Relaxed structures from a DFT study of an O vacancy near the interface of amorphous ZrO2 on amorphous SiO2

They can include metastable forms and reference structures, such as a clean host or a free molecule. Learned potentials proposed many of the starting structures, and made any amorphous part.

A periodic cell (O149Si35Zr40, charge -2), relaxed in r2SCAN:
224
Lattice="11 0 0 0 11 0 0 0 24.5741" pbc="T T T"
O 7.237 3.882 0.136
Si 8.082 2.475 0.239
Zr 8.059 7.471 0.155
Zr 3.32 10.823 0.247
O 0.882 8.779 0.673
O 7.014 1.4 0.899
Zr 4.354 7.64 0.914
O 9.413 2.769 1.12
Zr 0.213 4.35 1.216
O 6.242 8.124 1.182
O 1.689 0.329 1.319
O 9.061 8.937 1.296
Zr 7.253 10.194 1.437
Zr 10.813 10.542 1.48
O 4.081 0.948 1.859
Zr 2.401 2.3 1.914
O 8.561 6.444 1.915
O 3.469 9.329 1.919
O 8.939 0.26 2.011
O 0.734 6.014 2.354
O 3.486 6.782 2.525
O 4.264 3.47 2.573
Zr 5.704 2.013 2.75
O 7.378 3.126 2.998
O 0.091 9.169 3.032
O 5.878 10.831 2.971
O 0.074 1.251 3.066
Zr 9.221 1.966 3.156
O 1.314 3.506 3.227
O 9.803 4.217 3.243
Zr 1.595 7.726 3.182
Zr 9.259 8.15 3.245
O 7.517 9.092 3.236
Zr 7.913 5.091 3.284
Zr 3.744 10.53 3.524
Zr 4.011 5.164 3.707
O 5.979 5.581 3.745
O 2.638 1.149 3.946
O 8.123 0.639 4.41
Zr 0.348 5.067 4.375
O 10.88 7.168 4.455
O 2.714 8.838 4.536
O 8.319 6.677 4.566
O 5.386 1.735 4.698
O 2.189 6.015 4.655
Zr 1.093 1.97 4.903
Zr 6.741 10.041 4.858
O 9.944 2.352 5.24
O 4.729 10.189 5.248
O 9.116 9.127 5.308
O 3.861 3.891 5.371
O 6.14 8.149 5.537
O 7.594 4.397 5.574
O 0.262 0.163 5.655
O 4.446 6.298 5.671
O 1.263 3.862 5.787
Zr 6.52 6.192 5.848
Zr 9.188 0.364 6.096
O 10.16 5.338 6.126
Zr 9.74 7.398 6.227
Zr 4.112 8.393 6.173
Zr 4.422 2.183 6.372
Zr 2.736 5.168 6.62
O 2.383 1.591 6.676
Zr 9.079 3.642 6.656
O 7.284 10.642 6.765
O 8.04 6.8 7.22
O 0.443 8.079 7.192
Zr 0.881 10.119 7.188
O 8.387 1.826 7.261
O 2.806 9.687 7.413
O 4.855 0.536 7.626
O 3.17 7.013 7.577
O 5.899 2.852 7.685
O 9.856 10.322 7.807
O 3.401 3.672 8.008
O 5.084 8.736 7.987
O 0.031 3.025 8.131
O 1.231 5.502 8.109
O 5.815 5.734 8.173
Zr 6.765 0.939 8.284
Zr 1.842 2.219 8.564
O 8.797 4.2 8.637
O 0.98 0.372 8.778
Zr 1.632 7.409 8.859
Zr 7.789 6.013 9.089
Zr 3.978 10.343 9.052
Zr 5.09 3.962 9.329
Zr 10.838 4.616 9.366
O 9.782 6.474 9.439
Zr 4.866 7.353 9.408
O 3.362 1.303 9.65
O 8.419 1.057 9.749
O 6.047 10.427 9.724
O 3.154 8.489 9.773
O 0.396 8.901 9.771
Zr 10.134 10.726 9.797
O 6.902 7.574 9.946
O 3.766 5.757 10.039
O 5.968 2.18 10.182
O 6.847 4.6 10.319
O 1.396 3.529 10.435
O 1.072 6.246 10.616
Zr 7.988 2.877 10.652
O 9.046 9.232 10.793
O 9.841 3.707 11.044
Zr 10.416 7.628 11.079
Zr 7.03 9.346 11.109
O 10.859 0.891 11.198
O 4.005 3.631 11.175
O 3.853 10.567 11.448
Zr 4.228 1.653 11.544
O 5.088 8.3 11.455
Zr 2.594 5.055 11.578
Zr 0.251 2.587 12.036
O 8.965 6.597 12.129
O 7.343 10.85 12.336
Si 4.168 9.284 12.367
O 2.382 1.874 12.521
O 7.925 2.385 12.553
O 0.401 7.804 12.774
O 5.485 1.573 13.076
Si 7.048 1.175 13.194
O 0.981 4.328 13.179
O 3.471 5.895 13.184
O 7.254 8.188 13.176
O 2.93 8.671 13.215
Si 8.394 7.056 13.538
O 5.199 9.732 13.582
O 0.306 1.844 13.929
Si 1.849 1.416 14.004
O 2.012 10.85 14.218
Si 0.074 7.582 14.325
Si 6.151 8.663 14.317
O 7.709 5.898 14.437
O 9.606 4.152 14.49
Si 4.3 6.044 14.549
O 9.473 7.821 14.493
Si 0.21 4.546 14.617
O 5.337 7.31 14.608
Si 2.327 9.334 14.575
O 7.501 0.904 14.733
O 5.057 4.621 14.8
O 0.401 6.123 14.904
O 2.765 2.183 15.08
O 0.987 8.636 15.133
Si 8.396 4.775 15.387
O 7.029 9.377 15.48
O 3.407 9.285 15.783
O 3.441 6.293 15.926
Si 7.646 10.845 15.922
O 0.663 3.829 15.997
O 7.201 3.828 15.984
Si 5.579 3.929 16.172
O 4.909 2.478 16.479
O 9.167 10.873 16.512
Si 3.36 2.013 16.567
O 9.151 5.437 16.657
O 3.075 0.516 17.077
O 0.266 1.402 17.099
O 6.755 0.301 17.184
Si 0.847 2.928 17.315
Si 3.344 9.948 17.254
O 5.041 4.851 17.415
Si 4.168 6.232 17.381
O 2.452 2.914 17.57
O 5.272 7.392 17.63
Si 9.972 0.622 17.716
O 4.726 9.873 18.013
Si 8.898 5.718 18.222
O 2.333 9.097 18.184
O 7.576 6.572 18.361
Si 6.158 10.421 18.381
O 9.115 1.786 18.491
O 3.053 6.501 18.524
O 0.101 3.488 18.647
O 7.012 9.078 18.704
O 10.131 6.535 18.843
Si 6.417 7.566 18.765
O 10.339 10.54 18.869
O 8.643 4.325 18.991
Si 9.65 3.106 19.287
Si 2.57 7.889 19.255
O 6.026 0.359 19.66
O 1.187 7.619 19.971
O 5.904 7.169 20.246
Si 10.666 7.207 20.209
O 3.624 8.357 20.399
Si 9.877 10.189 20.398
O 9.859 8.576 20.562
O 8.39 10.747 20.685
Si 7.017 0.559 20.903
O 9.688 2.908 20.9
O 7.239 2.139 21.026
Si 4.722 7.557 21.298
O 10.584 6.116 21.403
O 10.877 10.919 21.43
Si 8.377 2.915 21.871
O 4.006 6.245 21.899
O 6.25 0.02 22.2
O 7.826 4.394 22.2
O 5.385 8.54 22.415
O 1.05 1.877 22.796
Si 0.435 0.374 22.889
O 2.638 4.103 22.947
O 1.112 7.493 22.923
O 5.267 4.23 22.974
Si 10.84 6.446 22.985
Si 3.902 5.122 23.105
Si 6.12 9.768 23.189
O 1.7 10.282 23.174
O 8.566 2.128 23.278
Si 6.751 4.717 23.391
O 9.562 7.229 23.519
O 6.784 6.266 23.739
Si 1.895 2.893 23.843
Si 1.613 8.712 23.834
O 7.534 9.383 23.87
O 0.073 5.178 23.967
O 10.449 0.087 24.106
O 3.223 8.671 24.062
O 3.12 1.88 24.348
O 3.935 5.953 24.485
O 5.32 10.313 24.499

A periodic cell (O149Si35Zr40), relaxed in r2SCAN:
224
Lattice="11 0 0 0 11 0 0 0 24.5741" pbc="T T T"
O 7.057 3.706 0.095
Zr 8.04 7.379 0.105
Si 8.025 2.392 0.199
Zr 3.27 10.798 0.262
O 0.763 8.681 0.499
O 7.07 1.265 0.936
Zr 4.335 7.607 0.926
O 9.342 2.826 1.084
Zr 10.573 4.703 1.186
O 6.257 8.017 1.246
O 1.581 0.271 1.336
Zr 10.779 10.326 1.284
O 9.042 8.738 1.399
O 8.722 5.855 1.48
Zr 7.271 10.104 1.501
O 3.992 0.872 1.901
O 9.07 0.159 2.041
O 3.357 9.259 1.958
Zr 2.273 2.16 2.079
O 0.619 5.959 2.311
O 4.208 3.355 2.495
O 3.448 6.706 2.519
Zr 5.696 1.959 2.738
O 0.253 1.67 3.003
O 7.416 3.026 3.004
O 0.214 9.156 2.997
O 5.851 10.797 2.964
Zr 9.289 1.936 3.156
Zr 7.852 5.02 3.212
O 9.822 4.185 3.259
Zr 1.693 7.714 3.272
O 7.541 9.125 3.32
O 1.734 3.68 3.389
Zr 9.357 8.295 3.446
Zr 3.729 10.484 3.562
Zr 3.896 5.018 3.695
O 5.923 5.46 3.678
O 2.597 1.085 3.977
O 8.2 0.616 4.413
Zr 0.372 5.077 4.383
O 8.342 6.657 4.356
O 10.932 7.173 4.498
O 2.721 8.831 4.59
O 5.39 1.714 4.682
O 2.194 6.051 4.673
Zr 6.72 10.097 4.908
Zr 1.144 2.046 5.038
O 9.994 2.373 5.249
O 4.718 10.199 5.283
O 3.868 3.879 5.397
O 9.235 9.113 5.36
O 7.619 4.414 5.498
O 6.175 8.167 5.526
O 0.295 0.199 5.654
O 4.468 6.299 5.677
Zr 6.518 6.196 5.769
O 1.255 3.919 5.861
Zr 9.221 0.39 6.144
O 10.174 5.35 6.113
Zr 4.157 8.39 6.246
Zr 9.833 7.358 6.336
Zr 4.466 2.182 6.418
O 2.417 1.615 6.704
Zr 9.059 3.662 6.655
Zr 2.775 5.186 6.686
O 7.32 10.661 6.779
O 8.046 6.779 7.147
O 0.5 8.099 7.224
Zr 0.928 10.148 7.202
O 8.401 1.853 7.264
O 2.846 9.711 7.43
O 4.895 0.551 7.643
O 3.201 7.028 7.606
O 5.932 2.878 7.687
O 9.899 10.344 7.817
O 3.427 3.683 8.025
O 5.123 8.752 8.009
O 0.051 3.036 8.131
O 1.255 5.528 8.109
O 5.828 5.753 8.188
Zr 6.788 0.973 8.34
Zr 1.856 2.247 8.644
O 8.814 4.238 8.606
O 1.019 0.393 8.784
Zr 1.665 7.426 8.921
Zr 7.798 6.045 9.071
Zr 4.014 10.363 9.095
O 9.813 6.526 9.345
Zr 5.117 3.992 9.364
Zr 10.846 4.635 9.357
Zr 4.894 7.364 9.445
O 3.402 1.324 9.661
O 6.076 10.455 9.744
O 8.451 1.097 9.761
O 3.183 8.516 9.788
O 0.425 8.924 9.782
Zr 10.163 10.753 9.821
O 6.936 7.609 9.932
O 3.772 5.783 10.055
O 6 2.208 10.179
O 6.879 4.634 10.321
O 1.408 3.541 10.429
O 1.067 6.248 10.619
Zr 8 2.902 10.698
O 9.067 9.268 10.799
O 9.851 3.751 11.036
Zr 10.408 7.642 11.069
Zr 7.054 9.365 11.149
O 10.9 0.939 11.182
O 4.025 3.655 11.187
O 3.877 10.581 11.445
O 5.107 8.314 11.45
Zr 4.219 1.673 11.585
Zr 2.605 5.07 11.619
Zr 0.245 2.627 12.066
O 8.929 6.617 12.055
O 7.37 10.88 12.349
Si 4.178 9.29 12.369
O 2.378 1.905 12.524
O 7.947 2.408 12.587
O 0.387 7.786 12.756
O 5.5 1.597 13.075
Si 7.061 1.195 13.223
O 1.018 4.35 13.185
O 3.49 5.916 13.194
O 7.253 8.197 13.171
O 2.925 8.678 13.187
Si 8.377 7.034 13.493
O 5.212 9.736 13.577
O 0.306 1.864 13.935
Si 1.849 1.427 14.011
O 2.013 10.858 14.171
O 7.694 5.844 14.342
Si 0.064 7.581 14.315
Si 6.161 8.672 14.331
O 9.644 4.161 14.465
O 9.457 7.773 14.46
Si 2.31 9.342 14.546
Si 0.241 4.566 14.634
Si 4.321 6.047 14.568
O 5.357 7.315 14.622
O 7.471 0.924 14.764
O 5.063 4.614 14.791
O 0.434 6.141 14.91
O 2.774 2.18 15.081
O 0.955 8.669 15.097
Si 8.393 4.758 15.332
O 7.039 9.394 15.485
O 3.391 9.281 15.746
O 7.216 3.797 15.934
O 3.466 6.287 15.945
Si 7.668 10.855 15.939
O 0.688 3.856 16.015
Si 5.598 3.904 16.153
O 9.214 10.895 16.448
O 4.938 2.448 16.453
Si 3.386 1.999 16.564
O 9.102 5.47 16.597
O 3.088 0.506 17.073
O 0.306 1.42 17.066
Si 3.364 9.936 17.222
O 6.843 0.288 17.253
Si 0.891 2.936 17.321
O 5.07 4.818 17.406
Si 4.198 6.2 17.398
O 2.496 2.917 17.566
Si 10.001 0.646 17.66
O 5.306 7.353 17.657
O 4.778 9.846 17.914
Si 8.919 5.723 18.172
O 2.374 9.082 18.169
O 9.145 1.801 18.447
O 7.603 6.55 18.437
Si 6.177 10.384 18.395
O 3.09 6.479 18.547
O 0.159 3.467 18.673
O 10.182 6.559 18.709
Si 6.431 7.534 18.807
O 7.019 9.045 18.756
O 10.348 10.558 18.81
O 8.709 4.334 18.959
Si 2.595 7.879 19.242
Si 9.685 3.101 19.266
O 5.976 0.275 19.706
O 1.202 7.609 19.942
Si 10.663 7.231 20.088
O 5.894 7.136 20.287
Si 9.879 10.203 20.325
O 3.629 8.368 20.407
O 9.863 8.594 20.462
O 8.403 10.759 20.675
Si 7 0.515 20.913
O 9.664 2.878 20.884
O 7.196 2.101 21.029
O 10.478 6.154 21.295
Si 4.706 7.552 21.309
O 10.912 10.921 21.352
Si 8.354 2.868 21.846
O 3.937 6.271 21.928
O 7.792 4.334 22.219
O 6.283 10.985 22.253
O 5.382 8.499 22.465
Si 0.417 0.368 22.816
O 0.986 1.891 22.839
Si 10.693 6.588 22.843
O 1.061 7.514 22.772
O 5.181 4.211 22.913
O 2.559 4.131 23.029
Si 3.849 5.132 23.104
Si 6.098 9.739 23.233
O 1.705 10.301 23.152
O 8.559 2.071 23.26
O 9.45 7.467 23.331
Si 6.672 4.624 23.368
Si 1.595 8.688 23.714
O 6.755 6.165 23.768
Si 1.825 2.903 23.874
O 10.805 5.364 23.913
O 10.399 0.033 24.002
O 7.49 9.363 23.979
O 3.175 8.642 24.071
O 3.015 1.879 24.443
O 3.92 5.929 24.509
O 5.242 10.246 24.536

A periodic cell (O149Si35Zr40, charge -1, net moment 1 μB), relaxed in r2SCAN:
224
Lattice="11 0 0 0 11 0 0 0 24.5741" pbc="T T T"
Zr 8.023 7.474 0.117
Si 8.148 2.475 0.239
O 7.249 3.848 0.155
Zr 3.281 10.818 0.317
O 0.883 8.71 0.57
O 7.132 1.355 0.913
Zr 4.333 7.623 0.928
O 9.486 2.84 1.109
Zr 0.168 4.368 1.227
O 6.207 8.164 1.179
O 9.076 8.913 1.264
Zr 10.778 10.351 1.279
O 1.561 0.318 1.391
Zr 7.312 10.204 1.458
O 4.023 0.888 1.939
O 8.493 6.411 1.871
O 9.122 0.275 2.047
O 3.399 9.317 1.955
Zr 2.295 2.225 2.103
O 0.465 6.203 2.345
O 4.254 3.374 2.536
O 3.417 6.754 2.511
Zr 5.72 1.972 2.768
O 1.723 4.089 2.816
O 7.438 3.046 3.003
O 0.095 9.166 2.994
O 5.905 10.798 2.962
O 0.307 1.839 3.164
Zr 9.283 1.985 3.204
Zr 1.605 7.758 3.202
Zr 9.299 8.062 3.214
O 7.596 9.081 3.209
O 9.797 4.206 3.285
Zr 7.846 5.064 3.26
Zr 3.738 10.526 3.59
Zr 3.865 5.066 3.65
O 5.9 5.472 3.703
O 2.608 1.166 4.037
Zr 0.311 5.162 4.32
O 8.159 0.603 4.407
O 8.31 6.625 4.52
O 10.881 7.229 4.535
O 2.702 8.873 4.567
O 5.349 1.718 4.686
O 2.155 6.078 4.675
Zr 6.783 9.973 4.855
Zr 1.043 1.886 5.14
O 9.923 2.274 5.318
O 9.043 9.087 5.345
O 4.766 10.16 5.262
O 3.828 3.879 5.362
O 7.563 4.358 5.55
O 6.128 8.093 5.5
O 1.246 3.847 5.61
O 0.229 0.067 5.727
O 4.409 6.278 5.67
Zr 6.463 6.131 5.82
O 10.146 5.318 6.105
Zr 9.14 0.329 6.153
Zr 4.102 8.372 6.186
Zr 9.7 7.38 6.259
Zr 4.406 2.18 6.396
Zr 2.715 5.17 6.614
Zr 9.048 3.634 6.658
O 2.386 1.579 6.755
O 7.244 10.628 6.764
O 7.987 6.731 7.194
O 0.407 8.022 7.234
O 8.341 1.818 7.286
Zr 0.821 10.041 7.306
O 2.77 9.676 7.435
O 4.835 0.527 7.629
O 3.154 6.992 7.58
O 5.87 2.851 7.682
O 9.787 10.287 7.866
O 3.374 3.668 8.002
O 5.069 8.717 7.983
O 0.042 3.03 8.068
O 1.22 5.472 8.091
O 5.779 5.715 8.181
Zr 6.732 0.933 8.306
O 8.781 4.179 8.636
Zr 1.822 2.207 8.657
O 0.915 0.387 8.825
Zr 1.631 7.364 8.888
Zr 7.768 6 9.085
Zr 3.972 10.319 9.065
Zr 5.061 3.96 9.334
Zr 10.814 4.598 9.351
O 9.767 6.461 9.414
Zr 4.855 7.333 9.419
O 3.359 1.275 9.661
O 0.393 8.89 9.743
O 6.033 10.409 9.726
O 8.403 1.06 9.768
O 3.148 8.471 9.779
O 6.895 7.57 9.934
Zr 10.079 10.738 9.851
O 3.733 5.752 10.043
O 5.952 2.174 10.174
O 6.822 4.6 10.32
O 1.367 3.497 10.426
O 1.046 6.211 10.616
Zr 7.966 2.884 10.661
O 9.031 9.213 10.811
O 9.828 3.701 11.035
Zr 10.404 7.619 11.071
Zr 7.011 9.329 11.13
O 3.98 3.616 11.17
O 10.832 0.879 11.254
O 5.078 8.281 11.458
O 3.846 10.549 11.454
Zr 4.212 1.637 11.563
Zr 2.579 5.037 11.605
Zr 0.218 2.584 12.07
O 8.97 6.583 12.123
O 7.346 10.861 12.31
Si 4.165 9.268 12.377
O 2.364 1.874 12.523
O 7.918 2.397 12.558
O 0.398 7.833 12.753
O 5.482 1.569 13.071
Si 7.048 1.175 13.188
O 0.994 4.331 13.167
O 3.475 5.886 13.182
O 7.259 8.18 13.168
O 2.941 8.658 13.241
Si 8.403 7.05 13.534
O 5.218 9.726 13.569
Si 1.853 1.416 14.018
O 0.309 1.849 13.957
O 2.031 10.85 14.215
Si 0.081 7.604 14.309
Si 6.162 8.656 14.318
O 7.72 5.894 14.432
O 9.626 4.157 14.474
Si 4.308 6.038 14.549
O 9.479 7.827 14.479
Si 0.226 4.564 14.612
O 5.344 7.305 14.599
Si 2.341 9.338 14.596
O 7.5 0.898 14.718
O 5.067 4.616 14.792
O 0.418 6.141 14.872
O 2.783 2.183 15.08
O 0.989 8.649 15.132
Si 8.41 4.768 15.378
O 7.044 9.371 15.473
O 3.421 9.292 15.803
O 3.452 6.292 15.924
Si 7.651 10.847 15.912
O 7.217 3.818 15.968
O 0.695 3.86 15.987
Si 5.597 3.929 16.167
O 4.924 2.482 16.48
O 9.172 10.899 16.491
Si 3.375 2.016 16.571
O 9.167 5.425 16.648
O 3.085 0.522 17.086
O 0.276 1.433 17.07
O 6.747 0.303 17.161
Si 0.867 2.952 17.303
Si 3.357 9.955 17.279
O 5.073 4.865 17.405
Si 4.19 6.238 17.376
O 2.47 2.926 17.565
O 5.279 7.415 17.618
Si 9.985 0.649 17.686
O 4.729 9.895 18.063
Si 8.904 5.727 18.208
O 2.346 9.094 18.199
O 7.571 6.568 18.334
Si 6.179 10.435 18.38
O 9.137 1.804 18.484
O 3.085 6.498 18.53
O 0.122 3.513 18.633
Si 6.434 7.584 18.746
O 7.041 9.091 18.682
O 10.126 6.569 18.814
O 10.358 10.553 18.82
O 8.663 4.343 19
Si 9.676 3.125 19.277
Si 2.584 7.878 19.261
O 6.095 0.381 19.655
O 1.203 7.577 19.964
O 5.929 7.206 20.237
Si 10.667 7.22 20.185
O 3.623 8.352 20.421
Si 9.931 10.217 20.357
O 9.902 8.611 20.541
O 8.463 10.788 20.706
Si 7.074 0.581 20.903
O 9.735 2.922 20.893
O 7.284 2.162 21.045
Si 4.753 7.577 21.297
O 10.991 10.953 21.337
O 10.525 6.137 21.383
Si 8.436 2.929 21.873
O 4.071 6.254 21.918
O 6.294 0.044 22.194
O 7.88 4.4 22.23
O 5.408 8.564 22.421
Si 0.476 0.382 22.822
O 1.111 7.497 22.836
O 1.048 1.902 22.851
O 2.704 4.089 22.936
O 5.303 4.201 22.973
Si 10.796 6.486 22.958
Si 3.957 5.118 23.099
Si 6.097 9.817 23.196
O 1.743 10.299 23.168
O 8.638 2.141 23.284
Si 6.78 4.687 23.4
O 9.537 7.325 23.479
Si 1.65 8.691 23.746
O 6.775 6.237 23.753
Si 1.917 2.94 23.853
O 7.495 9.432 23.925
O 10.425 0.025 23.969
O 0.005 5.242 23.958
O 3.24 8.653 24.061
O 3.048 1.883 24.471
O 3.953 5.92 24.503
O 5.247 10.389 24.463

A periodic cell (O149Si35Zr40, charge -2), relaxed in r2SCAN:
224
Lattice="11 0 0 0 11 0 0 0 24.5741" pbc="T T T"
Zr 8.035 7.486 0.131
O 7.269 3.859 0.16
Si 8.173 2.49 0.257
Zr 3.289 10.816 0.316
O 0.899 8.714 0.578
O 7.156 1.357 0.899
Zr 4.338 7.611 0.919
O 9.505 2.869 1.136
Zr 0.245 4.304 1.205
O 6.21 8.178 1.155
O 9.069 8.936 1.27
Zr 10.79 10.357 1.298
O 1.576 0.3 1.423
Zr 7.318 10.221 1.457
O 4.035 0.88 1.93
O 8.493 6.444 1.889
O 3.455 9.316 1.911
O 9.138 0.292 2.064
Zr 2.334 2.228 2.116
O 0.495 6.159 2.257
O 4.272 3.371 2.542
O 3.42 6.748 2.5
Zr 5.715 1.96 2.788
O 1.785 4.102 2.814
O 7.415 3.038 2.986
O 0.078 9.159 2.999
O 5.901 10.803 2.963
O 0.309 1.921 3.161
Zr 9.268 2.003 3.236
Zr 1.567 7.703 3.181
Zr 9.275 8.085 3.23
O 7.565 9.09 3.208
Zr 7.843 5.059 3.251
O 9.693 4.179 3.425
Zr 3.715 10.497 3.574
Zr 3.871 5.069 3.66
O 5.888 5.477 3.705
O 2.606 1.144 4.037
Zr 0.352 5.122 4.225
O 8.14 0.603 4.416
O 8.275 6.626 4.534
O 10.851 7.173 4.473
O 2.707 8.858 4.537
O 5.364 1.722 4.713
O 2.182 6.087 4.702
Zr 6.755 9.981 4.853
Zr 1.036 1.856 5.136
O 9.922 2.222 5.344
O 9.054 9.068 5.334
O 4.743 10.165 5.257
O 3.831 3.879 5.372
O 6.111 8.107 5.496
O 1.257 3.805 5.571
O 7.52 4.339 5.584
O 0.226 0.026 5.724
O 4.42 6.277 5.68
Zr 6.465 6.135 5.798
O 10.147 5.285 6.103
Zr 9.133 0.302 6.153
Zr 9.705 7.32 6.231
Zr 4.085 8.36 6.162
Zr 4.399 2.188 6.401
Zr 9.043 3.628 6.633
Zr 2.671 5.176 6.583
O 2.385 1.565 6.758
O 7.235 10.607 6.77
O 7.985 6.724 7.196
O 0.402 7.99 7.222
O 8.334 1.8 7.287
Zr 0.804 10.009 7.309
O 2.757 9.664 7.428
O 4.83 0.521 7.628
O 3.143 6.984 7.579
O 5.867 2.844 7.7
O 9.775 10.273 7.874
O 3.364 3.654 8.014
O 5.056 8.708 7.978
O 0.043 3.011 8.081
O 1.212 5.455 8.111
O 5.764 5.709 8.205
Zr 6.729 0.921 8.297
Zr 1.825 2.196 8.645
O 8.777 4.163 8.63
O 0.911 0.368 8.825
Zr 1.632 7.347 8.889
Zr 3.96 10.308 9.047
Zr 7.758 5.981 9.076
Zr 5.046 3.955 9.324
Zr 10.804 4.582 9.35
O 9.75 6.441 9.438
Zr 4.852 7.33 9.41
O 3.35 1.259 9.668
O 0.386 8.873 9.733
O 6.026 10.395 9.723
O 8.4 1.043 9.772
O 3.143 8.467 9.783
Zr 10.079 10.731 9.848
O 6.892 7.555 9.941
O 3.713 5.757 10.048
O 5.943 2.16 10.186
O 6.822 4.585 10.323
O 1.364 3.49 10.437
Zr 7.961 2.874 10.647
O 1.038 6.208 10.632
O 9.031 9.205 10.813
O 9.823 3.684 11.039
Zr 10.402 7.612 11.069
Zr 7.007 9.32 11.113
O 3.977 3.612 11.171
O 10.833 0.861 11.266
O 5.078 8.277 11.472
O 3.843 10.546 11.47
Zr 4.221 1.631 11.552
Zr 2.572 5.029 11.595
Zr 0.22 2.572 12.063
O 8.991 6.575 12.156
O 7.328 10.849 12.308
Si 4.168 9.267 12.387
O 2.37 1.869 12.527
O 7.913 2.387 12.549
O 0.391 7.875 12.757
O 5.476 1.565 13.082
Si 7.041 1.169 13.178
O 0.984 4.327 13.165
O 3.466 5.882 13.184
O 7.262 8.178 13.171
O 2.947 8.657 13.262
Si 8.411 7.061 13.552
O 5.213 9.726 13.588
Si 1.857 1.418 14.019
O 0.312 1.846 13.96
O 2.041 10.854 14.241
Si 0.081 7.623 14.308
Si 6.164 8.652 14.317
O 9.619 4.155 14.479
O 7.724 5.911 14.458
Si 4.302 6.04 14.543
O 9.48 7.849 14.498
Si 0.218 4.571 14.6
O 5.344 7.301 14.598
Si 2.351 9.341 14.614
O 7.513 0.891 14.705
O 5.063 4.619 14.795
O 0.405 6.15 14.853
O 2.78 2.192 15.085
O 1 8.647 15.149
Si 8.41 4.77 15.386
O 7.051 9.363 15.474
O 3.427 9.299 15.83
O 3.45 6.3 15.923
Si 7.641 10.845 15.903
O 7.213 3.821 15.973
O 0.696 3.88 15.981
Si 5.594 3.941 16.171
O 4.914 2.5 16.498
O 9.152 10.907 16.511
Si 3.367 2.029 16.577
O 9.173 5.413 16.658
O 6.705 0.308 17.126
O 3.08 0.535 17.098
O 0.259 1.456 17.061
Si 0.856 2.971 17.295
Si 3.354 9.969 17.302
O 5.084 4.889 17.406
Si 4.197 6.261 17.37
O 2.457 2.938 17.568
O 5.285 7.443 17.601
Si 9.975 0.671 17.689
O 4.711 9.922 18.116
Si 8.905 5.741 18.211
O 2.338 9.108 18.216
O 7.582 6.602 18.315
Si 6.174 10.464 18.377
O 9.125 1.827 18.485
O 3.098 6.517 18.528
O 0.108 3.536 18.622
Si 6.438 7.61 18.732
O 7.039 9.12 18.673
O 10.134 6.579 18.807
O 10.373 10.584 18.822
O 8.653 4.365 19.015
Si 9.669 3.146 19.282
Si 2.587 7.887 19.272
O 6.136 0.441 19.629
O 1.207 7.569 19.966
O 5.931 7.222 20.217
Si 10.667 7.228 20.185
O 3.625 8.357 20.432
Si 9.947 10.232 20.357
O 9.906 8.625 20.515
O 8.479 10.807 20.7
Si 7.094 0.601 20.901
O 9.751 2.936 20.893
O 7.307 2.177 21.075
Si 4.765 7.579 21.296
O 0.006 10.95 21.343
O 10.504 6.154 21.378
Si 8.466 2.947 21.895
O 4.095 6.244 21.899
O 6.294 0.031 22.159
O 7.909 4.419 22.24
O 5.429 8.56 22.414
Si 0.49 0.381 22.831
O 1.062 1.898 22.838
O 1.092 7.515 22.826
O 2.738 4.067 22.896
O 5.335 4.201 22.961
Si 10.772 6.504 22.962
Si 3.977 5.104 23.082
Si 6.108 9.822 23.188
O 1.753 10.297 23.171
O 8.681 2.165 23.303
Si 6.802 4.698 23.407
O 9.521 7.378 23.451
Si 1.656 8.687 23.749
Si 1.921 2.951 23.846
O 6.785 6.245 23.761
O 10.97 5.261 23.94
O 7.506 9.451 23.919
O 10.439 0.028 23.977
O 3.248 8.632 24.04
O 5.249 10.412 24.432
O 3.044 1.884 24.472
O 3.961 5.903 24.484
